With r²SCAN+U, we obtain for the (100) surface of GaVO4 in I-4 (on: cation) an adsorption energy of NH3 on a metal or metalloid ion of -1.86 eV.
With r²SCAN+U, we obtain for the (510) facet of monoclinic Ce$_8$Pt$_2$HfO$_{20}$ (cerium platinum hafnium oxide) in C2, #5 (on: cation) an adsorption energy of NH3 on a metal or metalloid ion of -2.31 eV.
With r²SCAN+U, we obtain for the (112) surface of BiNiO3 in P-1 an adsorption energy of NH3 on a metal or metalloid ion of -1.35 eV.
Calculations on the (010) facet of orthorhombic HgCrO$_4$ (mercury chromium oxide) in Pmn2$_1$, #31 with r²SCAN yield an adsorption energy of NH3 on a metal or metalloid ion of -0.57 eV.